Computed values

DFT (LDA) gives polar orthorhombic (Pca21) Hf0.5Zr0.5O2 with Al on 6.25% of the cation sites and compensating vacancies on 1.56% of the O sites ((001) film at -3% biaxial strain, one quasi-random Hf15Zr15Al2O63 cell, uniform polarization reversal with oxygen crossing the cation planes, through Pbcm) (remark: not checked against measurements) a polarisation switching barrier of 100.1 meV per formula unit, a reaction energy of polarization switching, E_final − E_initial, without dopant rearrangement of 14.9 meV per formula unit and a P_s = ΔP/2 along the c axis of 71.7 μC/cm².

HSE06 on r2SCAN+rVV10 geometries predicts that Y,Ge-codoped polar orthorhombic (Pca2_1) Hf0.5Zr0.5O2 with Y on 6.25% and Ge on 3.12% of the cation sites and compensating vacancies on 1.56% of the O sites (zero external stress, one special quasi-random Zr15Hf14Y2GeO63 cell, domain-wall-free switching with interchange of the spacer and polar layers) (remark: not checked against measurements) has a polarisation switching barrier of 36.2 meV per formula unit.

DFT-PBEsol gives La-substituted wurtzite AlN (8.33% cation-site substitution) ((0001) film, ε_xx = ε_yy = -2%, single SQS cell (Al44La4N48), lowest unconstrained switching pathway found, 48 f.u. switched) (remark: not checked against measurements) a polarisation switching barrier of 53.1 meV per formula unit.

DFT (LDA) gives wurtzite AlN with Sc on 16.7% of the cation sites, with the dopants confined to every second basal plane (stress-free, Al40Sc8N48 cell, lowest unconstrained path found for polarization reversal in 48 formula units) (remark: not checked against measurements) a polarisation switching barrier of 82.0 meV per formula unit.

DFT (LDA) gives polar orthorhombic (Pca21) ZrO2 with Sr on 3.12% of the cation sites and compensating vacancies on 1.56% of the O sites ((111) film, ε_xx = ε_yy = -1%, single SQS cell (Zr31SrO63), lowest unconstrained switching pathway found, 32 f.u. switched) (remark: not checked against measurements) a polarisation switching barrier of 30.5 meV per formula unit.

DFT (LDA) gives ZrO2:Ce (Pca2₁, Ce on 6.25% of cation sites) ((001) film, +1% biaxial strain, Zr30Ce2O64 SQS cell, homogeneous polarization switching via Pbcm with O crossing the cation planes) (remark: not checked against measurements) a polarisation switching barrier of 131.1 meV per formula unit, a reaction energy of polarization switching, E_final − E_initial, without dopant rearrangement of -0.1 meV per formula unit and a P_s = ΔP/2 along the c axis of 68.7 μC/cm².

r2SCAN+rVV10 predicts that polar orthorhombic (Pca21) HfO2 with Bi on 12.5% of the cation sites and compensating vacancies on 3.12% of the O sites (stress-free, one Hf28Bi4O62 SQS, most favourable unconstrained ferroelectric reversal path identified in a cell of 32 f.u.) (remark: not checked against measurements) has a polarisation switching barrier of 33.1 meV per formula unit.

DFT (LDA) predicts that Yb-substituted wurtzite GaN (16.7% cation-site substitution) (zero stress, single Ga40Yb8N48 SQS, homogeneous polarization switching via the nonpolar h-BN-like phase) (remark: not checked against measurements) has a polarisation switching barrier of 340.9 meV per formula unit, a reaction energy of polarization switching, E_final − E_initial, without dopant rearrangement of 1.9 meV per formula unit and a P_s = ΔP/2 along the c axis of 124.6 μC/cm².

HSE06 on r2SCAN+rVV10 geometries predicts that Y-substituted wurtzite Al0.75Sc0.25N (16.7% cation-site substitution) (biaxially strained (+1%) (0001) film, single Al28Sc12Y8N48 SQS, coherent polarization reversal through the layered hexagonal phase) (remark: not checked against measurements) has a polarisation switching barrier of 181.1 meV per formula unit.

r2SCAN+rVV10 predicts that Ga,F-codoped polar orthorhombic Hf0.5Zr0.5O2 (Pca2₁) with Ga on 6.25% of cation sites and F on 3.12% of anion sites (stress-free, one Hf15Zr15Ga2O62F2 SQS, homogeneous ferroelectric reversal along the tetragonal-mediated path) (remark: not checked against measurements; the tetragonal structure is distorted) has a polarisation switching barrier of 50.9 meV per formula unit, a reaction energy of polarization switching, E_final − E_initial, without dopant rearrangement of 23.7 meV per formula unit and a P_s = ΔP/2 along the c axis of 46.1 μC/cm².

RPA@r2SCAN on r2SCAN+rVV10 geometries predicts that GaN in the wurtzite structure (film orientation (0001), biaxial strain +2%, switching path: uniform, via layered hexagonal) (remark: not checked against measurements) has a polarisation switching barrier of 494.3 meV per formula unit.

DFT-PBEsol predicts that Al,Sc-codoped polar orthorhombic (Pca2_1) HfO2 with Al on 3.12% and Sc on 3.12% of the cation sites and compensating vacancies on 1.56% of the O sites (stress-free, one Hf30AlScO63 SQS, most favourable unconstrained ferroelectric reversal path identified in a cell of 32 f.u.) (remark: not checked against measurements) has a polarisation switching barrier of 55.1 meV per formula unit.

HSE06 on r2SCAN+rVV10 geometries gives wurtzite ZnO with Cd on 33.3% of the cation sites (stress-free, one quasi-random Zn32Cd16O48 cell, uniform polarization reversal through the layered hexagonal structure) (remark: not checked against measurements) a polarisation switching barrier of 113.9 meV per formula unit.

HSE06 on r2SCAN+rVV10 geometries gives polar orthorhombic (Pca21) HfO2 with Al on 12.5% of the cation sites and compensating vacancies on 3.12% of the O sites, with the dopants filling adjacent cation planes in turn, normal to the polar phase's a axis (stress-free, Hf28Al4O62 cell, lowest unconstrained path found for polarization reversal in 32 formula units) (remark: not checked against measurements) a polarisation switching barrier of 14.2 meV per formula unit.

DFT-r2SCAN gives wurtzite-structure AlN with 6.25% cation-site occupancy by silicon and 2.08% charge-compensating metal-site vacancies (zero stress, single Al44Si3N48 SQS, homogeneous polarization switching via the nonpolar h-BN-like phase) (remark: not checked against measurements) a polarisation switching barrier of 229.5 meV per formula unit, a reaction energy of polarization switching, E_final − E_initial, without dopant rearrangement of -0.3 meV per formula unit and a P_s = ΔP/2 along the c axis of 136.4 μC/cm².

DFT-r2SCAN predicts that ZrO2:Ge (Pca2₁, Ge on 6.25% of cation sites) (stress-free, one Zr30Ge2O64 SQS, most favourable unconstrained ferroelectric reversal path identified in a cell of 32 f.u.) (remark: not checked against measurements; the path passes a structure below both polar states) has a polarisation switching barrier of 4.6 meV per formula unit.

DFT (LDA) predicts that polar orthorhombic (Pca21) Hf0.5Zr0.5O2 with Ca on 3.12% of the cation sites and compensating vacancies on 1.56% of the O sites ((001) film at +3% biaxial strain, one quasi-random Zr16Hf15CaO63 cell, lowest unconstrained path found for polarization reversal in 32 formula units) (remark: not checked against measurements; the path passes a structure below both polar states; its saddle is one of uniform reversal) has a polarisation switching barrier of 11.1 meV per formula unit.

r2SCAN+rVV10 predicts that polar orthorhombic (Pca21) ZrO2 with Ba on 6.25% of the cation sites and compensating vacancies on 3.12% of the O sites (stress-free, one quasi-random Zr30Ba2O62 cell, lowest unconstrained path found for polarization reversal in 32 formula units) (remark: not checked against measurements) has a polarisation switching barrier of 21.2 meV per formula unit.

r2SCAN+rVV10 predicts that wurtzite Al0.75Sc0.25N carrying Zn on the cation sublattice at 4.17% site occupancy and O on the anion sublattice at 4.17% site occupancy (stress-free, one Al34Sc12Zn2N46O2 SQS, most favourable unconstrained ferroelectric reversal path identified in a cell of 48 f.u.) (remark: not checked against measurements) has a polarisation switching barrier of 76.5 meV per formula unit.

DFT-r2SCAN gives wurtzite Al0.83Sc0.17N with Lu on 2.08% of the cation sites (stress-free, one quasi-random Al39Sc8LuN48 cell, uniform polarization reversal through the layered hexagonal structure) (remark: not checked against measurements) a polarisation switching barrier of 157.6 meV per formula unit, a reaction energy of polarization switching, E_final − E_initial, without dopant rearrangement of 1.2 meV per formula unit and a P_s = ΔP/2 along the c axis of 122.8 μC/cm².

DFT (LDA) predicts that ZrO2:Ti (Pca2₁, Ti on 6.25% of cation sites) (stress-free, one Zr30Ti2O64 SQS, homogeneous ferroelectric reversal along the tetragonal-mediated path) (remark: not checked against measurements) has a polarisation switching barrier of 38.3 meV per formula unit, a reaction energy of polarization switching, E_final − E_initial, without dopant rearrangement of 2.4 meV per formula unit and a P_s = ΔP/2 along the c axis of 56.8 μC/cm².

r2SCAN+rVV10 gives wurtzite AlN with Mg on 25% of the cation sites and Si on 25% of the cation sites (stress-free, one quasi-random Al24Mg12Si12N48 cell, uniform polarization reversal through the layered hexagonal structure) (remark: not checked against measurements) a polarisation switching barrier of 268.5 meV per formula unit, a reaction energy of polarization switching, E_final − E_initial, without dopant rearrangement of 18.1 meV per formula unit and a P_s = ΔP/2 along the c axis of 133.4 μC/cm².

DFT (LDA) gives wurtzite GaN with B on 4.17% of the cation sites ((0001) film at -1% biaxial strain, one quasi-random Ga46B2N48 cell, lowest unconstrained path found for polarization reversal in 48 formula units) (remark: not checked against measurements) a polarisation switching barrier of 121.8 meV per formula unit.

DFT-PBEsol predicts that La,Ce-codoped polar orthorhombic (Pca2_1) HfO2 with La on 6.25% and Ce on 3.12% of the cation sites and compensating vacancies on 1.56% of the O sites (stress-free, one Hf29La2CeO63 SQS, homogeneous ferroelectric reversal along the tetragonal-mediated path) (remark: not checked against measurements; the tetragonal structure is distorted) has a polarisation switching barrier of 59.1 meV per formula unit, a reaction energy of polarization switching, E_final − E_initial, without dopant rearrangement of 31.3 meV per formula unit and a P_s = ΔP/2 along the c axis of 46.3 μC/cm².

DFT-PBEsol gives polar orthorhombic (Pca21) ZrO2 with Ca on 3.12% of the cation sites and compensating vacancies on 1.56% of the O sites ((111) film, ε_xx = ε_yy = -3%, single SQS cell (Zr31CaO63), lowest unconstrained switching pathway found, 32 f.u. switched) (remark: not checked against measurements; the path passes a structure below both polar states) a polarisation switching barrier of 18.6 meV per formula unit.

DFT-PBEsol predicts that B-substituted wurtzite AlN (16.7% cation-site substitution) (biaxially strained (+3%) (0001) film, single Al40B8N48 SQS, coherent polarization reversal through the layered hexagonal phase) (remark: not checked against measurements) has a polarisation switching barrier of 240.5 meV per formula unit and a reaction energy of polarization switching, E_final − E_initial, without dopant rearrangement of 1.1 meV per formula unit.

DFT-PBEsol predicts that polar orthorhombic (Pca21) ZrO2 with Sc on 6.25% of the cation sites and compensating vacancies on 1.56% of the O sites ((001) layer under equibiaxial strain of -3%, one Zr30Sc2O63 special quasi-random cell, domain-wall-free polarization reversal through the tetragonal phase) (remark: not checked against measurements) has a polarisation switching barrier of 29.4 meV per formula unit, a reaction energy of polarization switching, E_final − E_initial, without dopant rearrangement of 5.1 meV per formula unit and a P_s = ΔP/2 along the c axis of 59.2 μC/cm².

r2SCAN+rVV10 gives wurtzite Al0.67Sc0.33N with Ca on 2.08% of the cation sites and O on 2.08% of the anion sites (stress-free, one quasi-random Al31Sc16CaN47O cell, lowest unconstrained path found for polarization reversal in 48 formula units) (remark: not checked against measurements) a polarisation switching barrier of 65.0 meV per formula unit.

DFT (LDA) gives polar orthorhombic (Pca21) Hf0.5Zr0.5O2 with In on 12.5% of the cation sites and compensating vacancies on 3.12% of the O sites (stress-free, single Hf14Zr14In4O62 special quasirandom structure, collective polarization reversal through the Pbcm intermediate with oxygen crossing the cation planes) (remark: not checked against measurements) a polarisation switching barrier of 175.3 meV per formula unit, a reaction energy of polarization switching, E_final − E_initial, without dopant rearrangement of 22.2 meV per formula unit and a P_s = ΔP/2 along the c axis of 74.8 μC/cm².

DFT-r2SCAN gives wurtzite GaN co-doped with Mg (16.7% of cation sites) and Ti (16.7% of cation sites) (zero stress, single Ga32Mg8Ti8N48 SQS, homogeneous polarization switching via the nonpolar h-BN-like phase) (remark: not checked against measurements) a polarisation switching barrier of 259.7 meV per formula unit, a reaction energy of polarization switching, E_final − E_initial, without dopant rearrangement of 1.2 meV per formula unit and a P_s = ΔP/2 along the c axis of 126.9 μC/cm².

DFT-PBEsol predicts that polar orthorhombic (Pca21) ZrO2 with Y on 12.5% of the cation sites, Si on 6.25% of the cation sites and compensating vacancies on 3.12% of the O sites (stress-free, one quasi-random Zr26Y4Si2O62 cell, lowest unconstrained path found for polarization reversal in 32 formula units) (remark: not checked against measurements) has a polarisation switching barrier of 68.5 meV per formula unit.

DFT (LDA) gives Lu-substituted wurtzite Al0.83Sc0.17N (12.5% cation-site substitution) (stress-free, one Al34Sc8Lu6N48 SQS, most favourable unconstrained ferroelectric reversal path identified in a cell of 48 f.u.) (remark: not checked against measurements) a polarisation switching barrier of 59.0 meV per formula unit.